DFT results

DFT-r2SCAN predicts that GdPa₂O₆ in Immm, orthorhombic has a DOS at EF with SOC of 0.66 per eV per atom.
DFT-r2SCAN predicts that Mg₅Rh₄Bi in P4/mmm, tetragonal has a DOS at EF with SOC of 0.46 per eV per atom.
DFT-r2SCAN predicts that Ta₅Nb₄Fe in P4/mmm, tetragonal has a DOS at EF with SOC of 1.17 per eV per atom and a cohesive energy with SOC of 6.75 eV atom⁻¹.
DFT-r2SCAN predicts that Pd3Au2Zn in Cmmm has a DOS at EF with SOC of 0.29 per eV per atom.
DFT-r2SCAN predicts that Zr₃Ti₂Bi₃ in P6₃/mcm, hexagonal has a DOS at EF with SOC of 0.86 per eV per atom.
r²SCAN+rVV10 predicts that Eu(OH)₂I in P2₁/m, monoclinic has a DOS at EF with SOC of 0.73 per eV per atom.
DFT-r2SCAN gives TiSbPoO₆ in P312, trigonal a DOS at EF with SOC of 0.44 per eV per atom.
DFT-r2SCAN predicts that Ta4ZnC2As in P-6m2 has a DOS at EF with SOC of 0.36 per eV per atom.